Relaxed structures from a DFT study of an O vacancy near the interface of Al2O3 on Ga-terminated GaAs(001)

They can include metastable forms and reference structures, such as a clean host or a free molecule. Learned potentials proposed many of the starting structures, and made any amorphous part.

A periodic cell (Al56As48Ga56H2O94), relaxed in r2SCAN:
256
Lattice="11.3358 0 0 0 11.3358 0 -0.0466 0.1965 31.2178" pbc="T T T"
Ga 8.664 8.701 0.163
Ga 2.594 8.789 0.195
Ga 8.167 2.752 0.271
Ga 0.127 11.245 0.288
Ga 5.712 5.462 0.352
Ga 5.276 0.485 0.48
Ga 2.933 3.021 0.868
As 9.817 4.306 1.383
As 7.029 7.263 1.441
As 1.27 7.146 1.469
As 4.093 10.067 1.668
As 9.902 10.063 1.736
As 1.352 1.452 1.782
As 6.967 1.465 1.881
As 4.383 4.435 2.064
Ga 8.446 5.763 2.9
Ga 11.222 2.981 2.994
Ga 11.308 8.541 3.043
Ga 5.602 8.622 2.981
Ga 2.688 5.862 3.071
Ga 8.456 0.047 3.194
Ga 2.765 0.086 3.207
Ga 5.729 2.945 3.383
As 9.848 7.139 4.432
As 9.855 1.571 4.499
As 1.322 4.358 4.464
As 4.169 7.255 4.465
As 1.333 9.979 4.533
As 6.998 9.962 4.52
As 4.191 1.502 4.611
As 7.156 4.451 4.576
Ga 11.268 0.112 5.908
Ga 2.741 2.955 5.944
Ga 5.598 5.819 5.896
Ga 11.261 5.766 5.907
Ga 8.446 8.546 5.906
Ga 5.622 0.076 5.981
Ga 8.496 2.97 5.98
Ga 2.785 8.625 5.953
As 7.046 1.536 7.35
As 4.196 4.38 7.318
As 1.353 7.189 7.333
As 9.856 10.01 7.309
As 1.343 1.51 7.357
As 9.892 4.366 7.391
As 7.014 7.183 7.363
As 4.193 10.016 7.389
Ga 8.464 0.097 8.746
Ga 2.771 0.1 8.791
Ga 11.278 2.924 8.794
Ga 5.603 2.951 8.758
Ga 2.788 5.789 8.751
Ga 8.433 5.758 8.785
Ga 5.615 8.606 8.797
Ga 11.281 8.618 8.763
As 1.379 4.356 10.147
As 4.202 1.519 10.179
As 9.86 1.491 10.205
As 7.019 4.343 10.213
As 4.18 7.204 10.205
As 9.848 7.201 10.172
As 1.361 10.015 10.224
As 7.054 10.036 10.169
Ga 11.302 5.782 11.545
Ga 5.643 0.101 11.591
Ga 2.76 2.932 11.569
Ga 8.413 2.876 11.631
Ga 5.611 5.8 11.617
Ga 8.443 8.62 11.609
Ga 11.29 0.107 11.655
Ga 2.778 8.604 11.682
As 9.907 4.326 12.921
As 1.385 1.549 13.049
As 4.154 4.356 12.953
As 6.994 7.265 13.039
As 4.262 10.051 13.04
As 7 1.468 13.103
As 1.33 7.138 13.052
As 9.882 9.987 13.055
Ga 8.498 5.773 14.24
Ga 2.892 0.178 14.439
Ga 5.496 2.96 14.405
Ga 11.286 2.995 14.448
Ga 2.781 5.71 14.449
Ga 11.312 8.599 14.508
Ga 8.44 11.324 14.504
Ga 5.552 8.619 14.596
As 7.004 4.454 15.57
As 9.879 1.501 15.809
As 9.84 7.05 15.831
As 1.589 9.983 15.783
As 4.009 7.198 15.89
As 4.123 1.665 15.993
As 1.368 4.323 15.972
As 7.094 9.959 16.09
Ga 8.228 2.908 16.893
Ga 0.232 0.201 16.988
Ga 5.623 5.82 17.04
Ga 5.821 0.411 17.214
Ga 0.167 5.981 17.34
Ga 8.21 8.016 17.36
Ga 2.383 2.737 17.639
Ga 2.647 8.584 17.687
O 6.996 1.797 17.884
O 0.91 7.683 17.918
H 5.032 4.748 18.017
O 6.666 7.153 17.957
O 1.292 1.247 18.21
O 11.174 10.407 18.432
O 8.709 3.707 18.461
O 4.315 8.393 18.627
O 4.789 11.238 18.672
Al 11.109 8.703 18.829
O 11.259 5.091 18.944
O 9.434 7.997 18.873
O 2.826 3.895 19.047
O 2.325 9.99 19.236
Al 7.548 2.445 19.505
Al 5.807 7.611 19.547
Al 1.118 11.297 19.578
Al 10.027 3.886 19.693
Al 4.037 9.742 19.78
Al 5.219 0.791 20.09
O 6.389 3.777 20.106
Al 4.382 4.059 20.137
Al 1.386 4.761 20.159
O 4.911 6.033 20.218
O 6.928 0.762 20.309
O 9.139 2.315 20.317
O 1.896 6.601 20.321
O 0.341 3.177 20.379
O 7.329 6.913 20.411
O 6.083 9.318 20.402
Al 8.875 7.678 20.593
O -0.011 8.599 20.607
O 4.356 2.224 20.704
Al 7.208 5.21 20.84
O 10.906 11.276 20.773
O 9.034 4.923 20.872
O 1.852 0.905 21.036
Al 3.482 6.67 21.096
O 8.737 9.361 21.115
O 3.873 8.42 21.152
Al 7.334 10.501 21.183
O 4.291 11.005 21.163
O 3.086 4.666 21.346
Al 9.759 1.132 21.354
Al 0.582 7.08 21.436
Al 10.4 9.803 21.601
Al 0.912 2.242 21.717
O 0.307 5.298 21.676
Al 3.406 1.147 21.804
O 9.882 7.136 22.065
O 8.582 0.239 22.212
Al 5.022 9.266 22.253
Al 9.984 5.259 22.403
O 10.777 1.83 22.64
O 6.75 5.207 22.561
O 6.469 10.346 22.825
O 2.128 2.805 22.895
O 3.527 6.561 22.991
O 6.062 7.883 22.995
Al 2.931 4.566 23.134
O 1.039 7.664 23.061
O 6.663 2.085 23.258
O 9.025 3.825 23.308
O 10.753 9.692 23.33
O 3.966 0.802 23.441
Al 7.241 3.77 23.482
Al 5.422 6.232 23.508
O 3.717 9.378 23.603
Al 7.682 0.313 23.742
O 4.616 4.424 23.662
Al 10.636 7.599 23.846
Al 2.618 7.906 23.879
Al 9.845 2.437 24.018
O 10.615 5.806 24.04
Al 7.153 8.841 24.076
Al 5.345 1.503 24.244
O 1.497 0.676 24.317
Al 3.061 10.857 24.449
O 8.27 10.161 24.544
Al 0.375 10.663 24.481
Al 1.535 2.605 24.657
O 2.002 4.471 24.705
O 8.77 7.787 24.684
O 8.757 1.367 24.84
O 11.142 3.06 25.001
O 1.749 9.642 25.004
O 6.816 4.179 25.141
O 6.433 0.435 25.206
Al 5.047 4.253 25.356
Al 10.883 4.794 25.41
O 4.668 2.524 25.48
Al 9.483 9.361 25.515
O 2.307 7.155 25.574
O 11.003 8.163 25.59
O 6.106 8.922 25.58
O 10.606 10.765 25.841
O 3.979 11.32 25.93
Al 5.757 7.181 26.049
O 9.366 5.094 26.33
Al 2.261 5.458 26.313
Al 1.306 8.453 26.263
Al 7.781 1.113 26.413
O 2.032 2.285 26.407
Al 5.654 10.453 26.375
O 3.927 4.889 26.485
Al 8.878 7.076 26.495
Al 3.682 1.637 26.588
Al 7.595 4.543 26.717
O 7.258 6.44 26.721
O 0.539 5.197 26.812
O 7.904 2.744 27.029
O 8.835 8.899 27.094
O 4.655 7.227 27.477
Al 10.531 11.073 27.567
O 6.668 11.465 27.613
O 9.059 0.657 27.819
Al 0.838 2.284 27.781
O 6.034 4.461 27.784
O 2.091 9.03 27.758
O 4.827 9.816 27.863
O 0.695 0.541 28.041
O 10.643 3.122 28.027
O 9.849 6.891 28.005
Al 10.346 5.157 28.083
Al 4.495 5.543 28.121
O 4.346 1.657 28.196
Al 3.757 8.489 28.339
Al 8.98 2.632 28.432
O 2.701 5.544 28.398
O 10.999 9.669 28.501
O 8.558 4.487 28.741
Al 9.625 8.535 28.754
Al 4.836 11.298 28.769
Al 1.426 10.338 28.915
O 1.878 2.874 29.087
Al 7.686 11.438 29.212
Al 6.857 4.778 29.296
O 3.023 11.291 29.309
Al 3.138 1.722 29.518
Al 1.718 4.685 29.548
O 0.044 5.318 29.589
O 5.423 5.823 29.733
O 8.415 9.827 29.711
O 8.257 1.843 29.889
O 3.501 8.38 30.025
O 6.011 11.44 30.084
H 10.744 0.905 30.355
O 9.787 7.729 30.474
O 1.177 10.119 30.697
O 3.984 2.006 31.016
O 6.902 4.251 30.962
Ga 10.85 6.273 31.133
O 2.205 4.596 31.164

A periodic cell (Al56As48Ga56H2O94, charge +1, net moment 1 μB), relaxed in r2SCAN:
256
Lattice="11.3358 0 0 0 11.3358 0 -0.0466 0.1965 31.2178" pbc="T T T"
Ga 8.719 8.756 0.182
Ga 2.586 8.862 0.224
Ga 0.148 0.004 0.291
Ga 8.192 2.812 0.3
Ga 5.748 5.543 0.359
Ga 5.313 0.558 0.532
Ga 3.028 3.184 0.791
As 9.858 4.377 1.347
As 7.072 7.333 1.441
As 1.306 7.201 1.485
As 1.411 1.595 1.704
As 4.112 10.129 1.667
As 9.945 10.136 1.738
As 7.009 1.523 1.911
As 4.427 4.531 2.091
Ga 8.48 5.819 2.895
Ga 11.247 3.041 2.978
Ga 5.623 8.676 2.982
Ga 2.713 5.925 3.107
Ga 11.326 8.595 3.053
Ga 8.487 0.09 3.211
Ga 2.776 0.181 3.171
Ga 5.749 2.999 3.399
As 9.871 7.185 4.428
As 9.89 1.62 4.488
As 1.338 4.406 4.458
As 4.197 7.314 4.474
As 1.361 10.049 4.508
As 7.019 10.005 4.515
As 4.208 1.551 4.603
As 7.187 4.503 4.574
Ga 11.281 0.145 5.905
Ga 2.747 2.989 5.935
Ga 11.272 5.799 5.907
Ga 5.611 5.853 5.9
Ga 8.454 8.577 5.899
Ga 2.794 8.678 5.946
Ga 5.631 0.108 5.972
Ga 8.513 3 5.974
As 1.357 1.539 7.344
As 7.058 1.557 7.341
As 4.2 4.404 7.311
As 1.366 7.22 7.32
As 9.867 10.033 7.3
As 9.908 4.39 7.384
As 7.029 7.215 7.353
As 4.21 10.046 7.382
Ga 8.461 0.101 8.742
Ga 5.598 2.958 8.744
Ga 2.777 5.797 8.747
Ga 2.767 0.11 8.772
Ga 11.279 2.93 8.783
Ga 8.43 5.769 8.764
Ga 5.619 8.618 8.789
Ga 11.281 8.627 8.753
As 4.2 1.513 10.168
As 9.864 1.491 10.189
As 1.366 4.356 10.156
As 7.017 4.351 10.184
As 4.186 7.202 10.186
As 9.851 7.195 10.16
As 1.365 10.021 10.203
As 7.054 10.035 10.181
Ga 5.627 0.096 11.594
Ga 11.272 0.082 11.629
Ga 2.74 2.898 11.555
Ga 8.382 2.857 11.588
Ga 5.593 5.775 11.588
Ga 11.262 5.758 11.557
Ga 2.764 8.582 11.642
Ga 8.441 8.589 11.601
As 4.152 4.31 12.934
As 9.84 4.297 12.935
As 1.354 1.511 13.044
As 1.322 7.125 13.029
As 6.989 7.207 13.03
As 4.24 10.016 13.032
As 9.876 9.956 13.043
As 6.984 1.475 13.094
Ga 8.425 5.703 14.303
Ga 2.844 0.114 14.425
Ga 5.447 2.907 14.419
Ga 11.227 2.947 14.42
Ga 2.701 5.605 14.37
Ga 8.394 11.285 14.446
Ga 11.289 8.549 14.49
Ga 5.591 8.605 14.537
As 6.918 4.381 15.703
As 9.837 1.425 15.781
As 4.082 7.038 15.763
As 9.817 6.997 15.828
As 1.572 9.907 15.804
As 1.322 4.266 15.936
As 4.061 1.597 15.994
As 7.104 9.906 16.067
Ga 8.167 2.762 16.912
Ga 0.154 11.441 16.988
Ga 5.732 0.273 17.137
Ga 5.599 5.816 17.177
Ga 0.113 5.892 17.311
Ga 8.232 7.995 17.38
Ga 2.72 8.206 17.402
Ga 2.266 2.618 17.559
O 6.897 1.658 17.942
O 0.955 7.568 17.879
O 6.619 7.191 18.041
O 1.124 1.224 18.235
H 4.903 5.043 18.444
O 11.028 10.38 18.447
O 8.691 3.532 18.505
O 4.715 10.98 18.624
O 9.547 7.928 18.839
O 4.117 8.145 18.767
Al 11.237 8.678 18.805
O 11.265 4.963 18.926
O 2.744 3.726 19.013
O 2.084 10.019 19.348
Al 7.521 2.299 19.523
Al 0.964 11.332 19.603
Al 10.059 3.725 19.681
Al 5.942 7.606 19.69
Al 3.727 9.628 19.689
Al 5.241 0.564 19.976
Al 4.303 3.744 20.013
O 6.365 3.717 20.061
Al 1.381 4.675 20.108
O 6.913 0.568 20.35
O 1.852 6.528 20.282
O 9.068 2.217 20.418
O 0.306 3.099 20.434
O 7.519 6.791 20.358
Al 9.036 7.623 20.537
O 6.063 9.195 20.515
O 4.377 2.026 20.561
O -0.016 8.527 20.606
Al 7.426 5.058 20.704
O 10.845 11.252 20.824
O 9.194 4.794 20.869
O 5.152 6.462 20.958
O 1.812 0.899 21.11
Al 3.398 6.778 21.055
O 8.776 9.272 21.141
O 4.266 10.923 21.141
O 3.238 4.632 21.198
O 3.577 8.54 21.225
Al 7.337 10.329 21.285
Al 9.678 1.047 21.468
Al 0.575 7.019 21.459
Al 10.442 9.735 21.605
Al 3.418 1.065 21.729
Al 0.876 2.214 21.802
O 0.451 5.211 21.768
O 9.959 7.037 22.045
Al 4.776 9.472 22.145
O 8.47 0.146 22.308
O 6.959 5.067 22.406
Al 10.085 5.189 22.424
O 10.753 1.729 22.732
Al 5.463 6.029 22.753
O 2.067 2.943 22.905
O 3.347 6.524 22.919
O 6.4 9.886 22.875
Al 2.922 4.635 23.014
O 0.991 7.714 23.057
O 6.692 2.061 23.297
O 10.734 9.752 23.345
O 3.997 0.816 23.382
O 9.118 3.801 23.361
O 4.694 4.484 23.408
Al 7.347 3.721 23.456
O 3.693 9.41 23.627
Al 2.584 7.931 23.815
Al 7.754 0.365 23.892
Al 10.638 7.596 23.882
O 5.974 7.229 23.986
Al 9.94 2.453 24.114
O 10.665 5.809 24.063
Al 7.086 8.761 24.225
O 1.529 0.769 24.32
Al 5.332 1.519 24.271
Al 0.365 10.758 24.465
Al 3.048 10.915 24.47
O 8.198 10.16 24.634
Al 1.631 2.693 24.694
O 8.803 7.809 24.685
O 2.343 4.461 24.793
O 8.812 1.414 24.924
O 11.241 3.163 25.023
O 6.788 4.23 25.049
O 1.73 9.756 25.017
Al 5.025 4.298 25.11
O 6.444 0.503 25.241
O 4.583 2.636 25.429
Al 10.863 4.867 25.484
O 2.344 7.278 25.532
Al 9.503 9.389 25.517
O 11.026 8.216 25.595
O 6.027 8.99 25.686
O 10.593 10.827 25.828
O 4.02 11.425 25.897
O 4.468 5.666 25.993
Al 5.619 7.228 25.966
Al 2.406 5.593 26.238
Al 1.318 8.549 26.257
O 2.058 2.335 26.442
O 9.332 5.148 26.353
Al 5.677 10.536 26.448
Al 7.817 1.178 26.496
Al 8.807 7.12 26.514
Al 3.692 1.694 26.618
Al 7.537 4.592 26.642
O 7.16 6.472 26.55
O 0.624 5.333 26.76
O 7.916 2.836 27.036
O 8.823 8.927 27.089
O 6.72 0.207 27.644
O 4.702 7.43 27.555
Al 10.539 11.123 27.56
O 2.108 9.127 27.747
O 9.104 0.754 27.827
Al 0.836 2.325 27.785
O 6.065 4.508 27.799
O 4.81 9.981 27.914
O 0.697 0.589 28.027
O 10.665 3.218 27.996
O 2.947 5.298 28.018
O 9.778 6.923 28.024
Al 10.354 5.223 28.135
Al 4.713 5.73 28.094
O 4.367 1.748 28.212
Al 3.766 8.65 28.379
Al 9.006 2.712 28.454
O 11.007 9.706 28.467
O 8.624 4.534 28.83
Al 9.623 8.591 28.765
Al 1.422 10.408 28.93
Al 4.839 11.419 28.853
O 1.862 2.917 29.082
Al 6.914 4.8 29.332
O 3.017 11.391 29.331
Al 7.712 11.505 29.269
Al 1.863 4.741 29.366
O 0.211 5.438 29.52
Al 3.144 1.815 29.552
O 5.556 5.954 29.714
O 8.448 9.887 29.712
O 8.276 1.904 29.894
O 3.441 8.413 30.029
O 6.048 11.512 30.122
H 10.753 0.958 30.33
O 9.847 7.794 30.467
O 1.172 10.183 30.697
O 2.623 4.743 30.872
O 4.047 2.074 31.015
O 6.872 4.26 30.981
Ga 10.938 6.35 31.117

A periodic cell (Al56As48Ga56H2O94, charge +2), relaxed in r2SCAN:
256
Lattice="11.3358 0 0 0 11.3358 0 -0.0466 0.1965 31.2178" pbc="T T T"
Ga 8.708 8.743 0.187
Ga 0.115 0.022 0.307
Ga 8.204 2.75 0.321
Ga 2.525 8.879 0.266
Ga 5.288 0.512 0.493
Ga 5.804 5.487 0.498
Ga 3.038 3.165 0.75
As 9.852 4.348 1.366
As 1.273 7.179 1.502
As 7.089 7.323 1.495
As 1.408 1.599 1.703
As 4.098 10.11 1.681
As 9.929 10.12 1.75
As 6.976 1.47 1.907
As 4.39 4.478 2.131
Ga 8.491 5.799 2.927
Ga 11.249 3.028 2.992
Ga 5.612 8.662 3.005
Ga 2.692 5.908 3.129
Ga 11.302 8.577 3.072
Ga 8.466 0.065 3.224
Ga 2.768 0.177 3.172
Ga 5.734 2.95 3.416
As 9.878 1.604 4.489
As 1.325 4.388 4.487
As 9.864 7.168 4.463
As 4.185 7.295 4.485
As 1.351 10.039 4.507
As 7.006 9.986 4.543
As 4.192 1.522 4.632
As 7.172 4.474 4.575
Ga 11.274 0.136 5.906
Ga 5.609 5.836 5.904
Ga 11.27 5.789 5.934
Ga 8.445 8.563 5.927
Ga 2.787 8.673 5.948
Ga 5.624 0.091 5.997
Ga 2.742 2.975 5.959
Ga 8.51 2.988 5.977
As 7.056 1.55 7.347
As 4.2 4.396 7.321
As 1.367 7.216 7.331
As 9.865 10.028 7.309
As 1.345 1.522 7.363
As 9.898 4.377 7.398
As 7.018 7.194 7.374
As 4.2 10.03 7.4
Ga 8.463 0.102 8.744
Ga 5.604 2.956 8.749
Ga 2.783 5.797 8.749
Ga 2.768 0.105 8.79
Ga 11.274 2.927 8.798
Ga 8.433 5.761 8.785
Ga 5.614 8.61 8.804
Ga 11.283 8.626 8.758
As 4.203 1.52 10.17
As 9.856 1.488 10.205
As 7.018 4.34 10.204
As 1.373 4.357 10.153
As 4.182 7.195 10.203
As 9.853 7.2 10.165
As 1.364 10.012 10.219
As 7.058 10.037 10.176
Ga 11.28 5.77 11.546
Ga 5.638 0.105 11.581
Ga 11.284 0.091 11.639
Ga 2.751 2.913 11.556
Ga 8.401 2.87 11.615
Ga 5.605 5.782 11.602
Ga 8.449 8.606 11.599
Ga 2.774 8.586 11.661
As 4.157 4.325 12.942
As 9.871 4.316 12.928
As 1.37 1.526 13.04
As 1.324 7.126 13.041
As 7.002 7.229 13.024
As 4.255 10.033 13.017
As 9.887 9.969 13.047
As 6.989 1.475 13.1
Ga 8.455 5.731 14.279
Ga 2.861 0.125 14.409
Ga 5.476 2.94 14.419
Ga 11.258 2.97 14.417
Ga 2.74 5.646 14.397
Ga 5.599 8.627 14.526
Ga 11.306 8.57 14.5
Ga 8.442 11.327 14.458
As 6.952 4.425 15.665
As 9.87 1.474 15.795
As 9.836 7.011 15.828
As 4.086 7.111 15.779
As 1.59 9.932 15.796
As 1.349 4.284 15.937
As 4.102 1.589 15.969
As 7.123 9.938 16.035
Ga 8.191 2.826 16.906
Ga 0.2 0.148 16.98
Ga 5.65 5.883 17.126
Ga 5.774 0.293 17.164
Ga 0.148 5.92 17.326
Ga 8.263 8.06 17.343
Ga 2.354 2.638 17.526
Ga 2.732 8.294 17.458
O 6.946 1.683 17.897
O 0.956 7.613 17.877
O 6.652 7.3 17.971
O 1.224 1.239 18.199
H 5.008 5.101 18.352
O 11.081 10.423 18.439
O 8.676 3.61 18.499
O 4.769 10.995 18.628
O 9.519 8.01 18.824
O 4.157 8.183 18.792
Al 11.228 8.715 18.806
O 11.29 4.967 18.916
O 2.849 3.725 18.957
O 2.138 10.018 19.344
Al 7.538 2.295 19.497
Al 5.932 7.613 19.638
Al 1.019 11.346 19.597
Al 10.081 3.729 19.659
Al 3.768 9.631 19.787
Al 5.263 0.547 20.008
Al 4.316 3.709 20.061
O 6.356 3.692 20.056
Al 1.404 4.671 20.128
O 6.948 0.593 20.309
O 9.129 2.184 20.311
O 1.829 6.534 20.257
O 7.51 6.763 20.286
O 0.35 3.099 20.405
Al 8.994 7.648 20.525
O 4.392 1.996 20.597
O -0.023 8.537 20.598
O 6.118 9.155 20.579
Al 7.44 5.038 20.664
O 5.084 6.352 20.774
O 10.892 11.249 20.824
O 9.197 4.758 20.864
Al 3.372 6.797 21.003
O 1.836 0.909 21.106
O 3.151 4.567 21.182
O 8.772 9.29 21.153
O 4.318 10.866 21.155
O 3.628 8.517 21.26
Al 7.36 10.389 21.275
Al 9.726 1.067 21.43
Al 0.551 7.018 21.447
Al 10.441 9.747 21.607
Al 3.446 0.975 21.724
Al 0.902 2.233 21.801
O 0.427 5.219 21.758
O 9.93 7.037 22.019
O 8.527 0.188 22.284
Al 4.951 9.254 22.257
O 6.966 5.113 22.375
Al 10.062 5.187 22.418
Al 5.464 6.093 22.569
O 10.752 1.782 22.701
O 2.018 2.991 22.941
O 3.306 6.522 22.864
O 6.444 10.21 22.899
Al 2.908 4.649 23.003
O 0.967 7.722 23.045
O 5.939 7.715 23.157
O 6.643 2.105 23.276
O 4.708 4.555 23.336
O 3.945 0.839 23.398
O 9.077 3.815 23.368
O 10.694 9.734 23.357
Al 7.301 3.761 23.457
O 3.684 9.407 23.65
Al 7.656 0.314 23.814
Al 2.573 7.931 23.795
Al 10.612 7.608 23.859
Al 9.889 2.442 24.092
O 10.637 5.819 24.057
Al 7.077 8.792 24.132
Al 5.294 1.559 24.249
O 1.48 0.772 24.307
Al 0.324 10.762 24.469
Al 3.013 10.912 24.457
Al 1.593 2.697 24.694
O 8.738 7.801 24.662
O 8.145 10.164 24.674
O 2.4 4.467 24.822
O 8.742 1.398 24.881
O 11.198 3.161 25.014
O 1.685 9.766 25.023
O 6.741 4.297 25.051
Al 4.964 4.392 25.059
O 6.379 0.504 25.22
O 4.563 2.697 25.409
Al 10.814 4.861 25.471
O 2.288 7.286 25.525
Al 9.458 9.382 25.517
O 10.966 8.199 25.594
O 5.947 8.867 25.611
O 10.55 10.815 25.831
O 4.503 5.85 25.86
O 3.978 11.433 25.893
Al 2.37 5.616 26.231
Al 1.266 8.552 26.246
O 9.288 5.146 26.349
Al 5.587 7.244 26.314
Al 7.753 1.164 26.446
O 2.024 2.327 26.435
Al 5.617 10.493 26.366
Al 8.817 7.106 26.504
Al 3.677 1.724 26.586
O 7.156 6.489 26.605
Al 7.477 4.592 26.668
O 0.589 5.316 26.75
O 7.832 2.822 27.034
O 8.79 8.903 27.092
Al 10.484 11.108 27.56
O 6.646 11.505 27.615
O 9.033 0.73 27.808
Al 0.795 2.304 27.768
O 4.65 7.37 27.794
O 2.049 9.104 27.756
O 5.998 4.568 27.869
O 4.776 9.922 27.852
O 0.639 0.577 28.029
O 10.619 3.197 27.981
O 2.925 5.254 27.996
O 9.776 6.906 28.026
Al 10.331 5.2 28.128
O 4.353 1.754 28.183
Al 8.953 2.689 28.434
Al 4.631 5.691 28.369
Al 3.683 8.679 28.442
O 10.963 9.701 28.48
O 8.585 4.517 28.816
Al 9.597 8.569 28.767
Al 4.868 11.408 28.75
Al 1.376 10.409 28.926
O 1.824 2.871 29.077
Al 7.686 11.478 29.245
Al 1.824 4.686 29.348
O 3.013 11.351 29.261
Al 6.909 4.788 29.393
Al 3.129 1.769 29.517
O 0.185 5.394 29.53
O 8.418 9.86 29.712
O 8.248 1.88 29.887
O 5.559 5.925 29.874
O 3.367 8.414 30.079
O 6.018 11.481 30.084
H 10.697 0.975 30.361
O 9.822 7.768 30.472
O 1.148 10.219 30.704
O 2.707 4.713 30.788
O 4.02 2.028 30.992
O 6.905 4.227 31.037
Ga 10.91 6.325 31.123
